First-principles data

α-cristobalite SiO2(101) surface with 4.9 single silanol groups per nm², band of the antisymmetric N-H stretch of NH2 bonded to Hf (one mode per cell) at the reacting site after the step O-HfBr3* + NH3 → O-HfBr2(NH2)* + HBr (earlier: HfBr4 binds at O-H and loses Br as HBr), 1.6 nm² cell; rev-vdW-DF2 (remark: such values missed their lab check in r2SCAN+rVV10; the product may have lower forms); ν̃_harm: 3461 cm^-1
clean monoclinic HfO2(-111) surface, band of the Mo-O stretch of O bonded to Hf and Mo (one mode per cell) at the reacting site after the step MoCl5 → MoCl4* + Cl*, 1.3 nm² cell; GGA-PBEsol (remark: such values missed their lab check in r2SCAN+rVV10; the product may have lower forms); ν̃_harm: 817 cm^-1
β-Si3N4(0001) with surface densities of 6.0 nm⁻² for NH2 and 6.0 nm⁻² for NH, band of the symmetric N-H stretch of hydrogen-bonded NH2 bonded to Si (one mode per cell) at the reacting site after the step N-H* + Si(nPr)(OMe)3 → N-Si(nPr)(OMe)2* + MeOH, 1.5 nm² cell; r²SCAN+rVV10 (remark: such values missed their lab check in r2SCAN+rVV10; the product may have lower forms); ν̃_harm: 3469 cm^-1; harmonic vibrational frequency upon H-to-D isotopic substitution: 2508 cm^-1
a-InGaZnO4 with 6.9 surface OH sites per nm², band of the bend of OH bonded to two Zn (one mode per cell) at the reacting site before the step O-HfCl3* + H2O → O-HfCl2(OH)* + HCl (earlier: HfCl4 binds at O-H and loses Cl as HCl), 1.2 nm² cell; GGA-PBEsol (remark: such values missed their lab check in r2SCAN+rVV10; one small patch, and a learned potential made the glass; other bonds also changed, which the equation doesn't show); ν̃_harm: 777 cm^-1